Simulation summary

At the rev-vdW-DF2 level, CH3CH(CH3)CH3 adsorbed on Al-terminated Ni2Al3(10-11) shows a C-C bond length within the adsorbate of 1.53 Å.